When the second intermediate in the aqueous cleavage of the Si-N bond of Si(NHSiH3)3-NH2 (a cluster model of silicon nitride) by HO2⁻ (keeping its O-O bond) (3 further explicit waters, etchant at 1 mol/L, associative path; at this point: adduct) is calculated with B3LYP-D4/C-PCM, the angle of the new bond relative to the bond to the leaving group is 89 degrees.